A surface Cu atom (bonded to 9 Cu, and to P of the adsorbate; 0.1 Å above the adsorbate-free surface's top heavy atom) beside intact adsorbed PMe3 on clean (111) surface of copper (coverage = 1.14/nm2) was studied in r²SCAN ΔSCF on r²SCAN+rVV10 geometries (remark: its lab check passed, but had no case like this), where its Cu 2p3/2 XPS peak position on a Fermi-referenced binding-energy scale calibrated with one measured line equals 933.10 eV, its Cu 2p3/2 binding energy shift relative to the substrate peak equals 0.30 eV, its initial-state part of BE(Cu 2p3/2) − BE(substrate Cu 2p3/2) equals 0.50 eV and its Cu 2p3/2 XPS shift due to final-state effects, measured from the substrate's own peak equals -0.20 eV.